Computed values

## diamond cubic Si (Fd-3m), C on Si's site next to Sb on Si's site, charge 0, spin 1/2, about C3v symmetry, nucleus: Si with 4 Si at 2.34 to 2.36 Å, 6.38 Å from the atom with the most spin, mean of 3 alike
r2SCAN on HSE06 geometries results
remark: the isotropic part lacks core polarization
isotropic HFCC of ²⁹Si: -9.71 MHz
b(²⁹Si) (A∥ = a + 2b): -1.04 MHz